{"formula": "a free-standing (101) film of 6 cation layers cut from tetragonal (P42/nmc) HfO2", "case": "indexed on a 3.6 × 3.6 × 5.2 Å cell, bare, doped with 2 Sm for Hf and 1 O vacancy per 45 Å² cell, dopants in the outermost cation layer", "xc": "LDA on r2SCAN+rVV10 geometries", "remark": "not checked against measurements; the doped film is only metastable", "solution energy (taking up bixbyite Sm2O3 and giving off monoclinic HfO2) [eV per Sm]": -1.074, "change in vacuum-level discontinuity on dopant incorporation (surface near the dopants minus remote surface) [eV]": -0.25}